Simulation summary

Task: estimate the r2SCAN ΔSCF on r2SCAN+rVV10 geometries result for a C atom (bonded to 2 H, C and P) of intact adsorbed BuPO3H2 on hydroxyl-covered monoclinic ZrO2(-111) with a bridging OH density of 4.5 × 10¹⁴ cm⁻² (coverage 0.75 per nm²) (remark: not checked against measurements; at best metastable, as a reacted form is lower).
Answer: core-level C 1s binding-energy shift (relative to C bonded to 2 H, C and P in gaseous BuPO3H2) -0.85 eV, initial-state part of the C 1s shift (relative to C bonded to 2 H, C and P in gaseous BuPO3H2) 0.05 eV and final-state (screening) part of the C 1s shift (relative to C bonded to 2 H, C and P in gaseous BuPO3H2) -0.90 eV

Task: estimate the r2SCAN molecular dynamics result for the recoil ejection of F from the surface of reconstructed clean m-HfO2(001) surface, subsequently with O exchanged for 2 F (5.7 per nm²) (kick along the outward normal to the F atom, which has 1 F-Hf bond to the surface and is outermost, 1.06 nm² cell at 0 K) (remark: not checked against measurements; the fragment may still share charge with the slab where its flight was stopped; from the kinematics of one elastic head-on hit from behind, so not a sputtering threshold).
Answer: minimum He ion energy needed to transfer the threshold recoil energy 13.6 eV, minimum Ne ion energy needed to transfer the threshold recoil energy 7.83 eV, minimum Ar ion energy needed to transfer the threshold recoil energy 8.95 eV, minimum Kr ion energy needed to transfer the threshold recoil energy 13.0 eV, minimum Xe ion energy needed to transfer the threshold recoil energy 17.7 eV and min. e-beam energy for threshold recoil 63.7 keV

Q: What does ωB97X-D3(BJ) give for the gas-phase conversion of CoCl2 to Co(SiH3)Cl via silylation by Si2H6 with release of SiH3Cl?
A: The entropy change of the reaction at 298 K and 1 bar is 14.0 J/(mol K) and the zero-point vibrational energy contribution to the heat of reaction is 0.2 kJ/mol.

Q: What does HSE06 give for gallium vacancy near the heterointerface of pseudomorphic In0.5Ga0.5As grown on InP(001) (5.2 Å into the In0.5Ga0.5As from interface 1, at a site bonded to 4 As) (remark: one site in one model; the defect moves or rebonds away from this site)?
A: The total spin moment in charge state +1 is 0.00 μB and the shortest As···As separation across the vacancy, charge state +1 is 2.48 Å.

Q: What does HSE06-D3(BJ)//r2SCAN+rVV10 give for the reaction SbH* → Sb* + H* (decomposition of an adsorbed fragment; the group's H moves to a surface Ge atom that is two bonds from its site) bridging the two atoms of one dimer (Ge and Ge) on Ge/Si(001)-2×1 with its top layer made of Ge and nothing else adsorbed (2.36 nm² cell) (remark: r2SCAN+rVV10 missed its lab check on barriers; a spin crossing wasn't calculated; the path was followed in a higher electronic state)?
A: The Ea is 0.85 eV and the activation energy of the backward reaction is 0.84 eV.

Q: What does B3LYP-D4/C-PCM give for Si-Ge bond breaking by NH2O⁻(aq) in SiGe modeled as a SiH3-GeH3 cluster (3 further explicit waters, etchant at 1 mol/L, associative path) (remark: this method missed its lab check; ωB97M-V's barriers for Ge and SiGe are far above those from measured etch rates)?
A: The free-energy increase ΔG at 25 °C between the two states identified by ωB97M-V as setting the barrier is 55.4 kJ/mol.

Q: What does r2SCAN+rVV10//rev-vdW-DF2 give for the reaction Rh(Me-amd)(CO)2(g) + 2 H2O(g) → Rh(s) + CH3NC(CH3)NCH2(g) + 2 CO2(g) + 5/2 H2(g) (Me-amd: N,N'-dimethylacetamidinate) (remark: this method missed its lab check, putting depositions too far uphill)?
A: The ΔE_rxn (electronic) is 1.19 eV, the free energy change of the reaction at 200 °C, 1 bar of each gas is -0.58 eV, the free energy change of the reaction at 300 °C, 1 bar of each gas is -0.84 eV and the free energy change of the reaction at 400 °C, 1 bar of each gas is -1.11 eV.

Q: What does HSE06 give for the V(N)–Sc(Al) center in wurtzite aluminum nitride (charge -1, spin 1, about Cs symmetry, nucleus: Al with 4 N at 1.86 to 1.90 Å, 5.3 Å from the atom with the most spin, mean of 2 alike) (remark: the isotropic part lacks core polarization)?
A: The smallest-magnitude principal value of the ²⁷Al hyperfine tensor is 12.0 MHz, the principal ²⁷Al hyperfine coupling of second-largest magnitude is 12.2 MHz and the largest-magnitude principal component of A(²⁷Al) is 14.8 MHz.

Task: estimate the r2SCAN+rVV10 on r2SCAN geometries result for interstitial Pd in amorphous Si3N4 (charge +1, Fermi level at mid-gap, mean over cells' lowest sites) (remark: not checked against measurements; a learned potential made the glass; the guest binds to a flaw of the glass in some cells).
Answer: insertion energy relative to bulk Pd 2.00 eV and formation energy with μ_Pd set to the energy of an isolated Pd atom -2.44 eV

Task: estimate the DD-PBE0 on HSE06 geometries result for the O(i)–Ga(In) center in bixbyite indium oxide in Ia-3 (charge +1, spin 1/2, on the In site with 6 O at a mean 2.19 Å, about C1 symmetry, nucleus: O with 1 Ga at 1.96 Å and 3 In at 2.18 to 2.29 Å, 2.57 Å from the atom with the most spin).
Answer: a_iso(¹⁷O) -5.18 MHz, anisotropic ¹⁷O hyperfine coupling constant b (A∥ = a + 2b) -4.67 MHz and net spin within the atom's Voronoi cell 0.025 electrons

Task: estimate the DD-r2SCAN result for the Ni(Mg) defect in B1 magnesium oxide (net spin 2 μB at charge 0 and 1 μB at charge -1).
Answer: acceptor ionization energy (0/-) 7.13 eV and transition level ε(0/-) measured down from the CBM 1.49 eV

Task: estimate the RPBE on r2SCAN geometries result for Nb on Sc's site in ScAl in Pm-3m (rich limits set by the pure elements or spontaneous vacancies, ignoring other compounds) (remark: not checked against measurements).
Answer: Nb impurity formation energy in the Sc-rich limit, referenced to bulk Nb 1.03 eV and Nb impurity formation energy in the Al-rich limit, referenced to bulk Nb 0.17 eV

Task: estimate the harmonic transition-state theory on RPBE//rev-vdW-DF2 result for the reaction Al(acac)Cl2* → AlCl2* + acac* on Al/Cu-terminated θ-CuAl2(101) (acac: acetylacetonate) (remark: DFT didn't follow the whole path).
Answer: log10 of the backward rate constant in site⁻¹ s⁻¹ at 300 °C and unit coverages 8.9 and log10 of the reactive sticking probability at 300 °C -12.7

Q: What does r2SCAN+rVV10 give for a surface Ti atom (bonded to 3 O, and to N of the adsorbate; 0.9 Å above the adsorbate-free surface's top heavy atom) beside the adsorbed product of the step Hf(NMe2)3* → Hf(NMe2)2* + NMe2* (earlier: Hf(NMe2)4 dissociates at its bond to NMe2) on clean anatase TiO2(101) (coverage 0.86 per nm²) (remark: the product may have lower forms)?
A: The shortest Ti–O bond length is 1.73 Å, the length of the longest titanium–oxygen bond is 1.93 Å and the Ti(surface)-N(adsorbate) bond distance is 1.89 Å.

Task: estimate the optB88-vdW on rev-vdW-DF2 geometries result for an ordered monolayer of the carboxylic acid C12H25NO2 (R-COOH → RCOO* + H*, R = 11-aminoundecyl, H* on a surface anion) on bare wurtzite ZnO(10-10) (2.98 molecules per nm², 1 per cell) (remark: this kind of calculation missed its lab check; such changes were mostly too negative).
Answer: surface-dipole contribution to the work function change on coating (vacuum-level step, no band bending) -0.47 eV

Task: estimate the HISS result for interstitial H near the interface of nitrided SiO2 on Si0.75Ge0.25(110) strained to Si (5.1 Å into the amorphous SiO2 from interface 2, bonded to 1 O at charge +1, bonded to 1 Si at charge -1) (remark: one site in one model; one charge is only metastable; its depth differs with its charge; the same calculation in HSE06 missed its lab check).
Answer: thermodynamic charge transition level ε(+1/0) referenced to the Si0.75Ge0.25 valence band maximum 1.61 eV and thermodynamic charge transition level ε(0/-1) referenced to the Si0.75Ge0.25 valence band maximum -0.17 eV